PBE+D3(BJ) predicts that an ultrathin sheet of ZnTiO₂Cl₂ [#25] (2-layer-thick film) (remark: doubtful) has an IP of 6.98 eV.